Computed values

* (311)-oriented face-centered cubic elemental ruthenium surface, 13.5 Å film: GGA-PBE (remark: doubtful: it includes the strain energy of another functional's geometry) E_surf 2.9 J/m^2